First-principles data

monoclinic CdSbO₂Cl in P2₁/m, (110) surface, 9.9 Å thin film | r²SCAN+rVV10 | surface energy per unit area: 0.57 J/m²
hexagonal Ca₆Pd₂Ge in P6̄2m, (101̄0) surface, 20.1 Å thin film | r2SCAN | surface energy per unit area: 0.58 J/m²
tetragonal WO₃ in P4/ncc | HSE03 (remark: doubtful: the cell's symmetry or starting geometry may have kept it from a lower structure) | calculated band gap: 1.45 eV [measured: WO3 (monoclinic, P21/c): band gap 2.8 eV]
tetragonal Mn₄FePtNi₄ in P4/m, (110) surface, 4.7 Å thin film | PBEsol | surface energy per unit area: 2.27 J/m²
hexagonal HfPdAs in P6̄2m, (101̄0) surface, 5.7 Å thin film | PBEsol | calculated band gap: 0.00 eV
monoclinic CaCuF₅ in C2/c, O-on-F substitution (site 1 of 3), 5% O doping | M05 (remark: not the ground state) | calculated largest gap near E_F: 1.547 eV | calculated energy gap between occupied and unoccupied states: 1.547 eV | total spin moment m_s of the cell: 7 Bohr magnetons | largest local magnetic moment (spin contribution): 1.212 Bohr magnetons
Zn2Al7 in P-31m | MACE-MPA-0 (machine-learned potential) (remark: without LO-TO splitting) | maximum zone-center phonon frequency (no LO-TO splitting): 246 cm⁻¹
Pt6Ni2Al in C2/m, (100) surface, 8.1 Å film | PET-OMat-S (machine-learned potential) | surface energy per unit area: 2.04 J/m²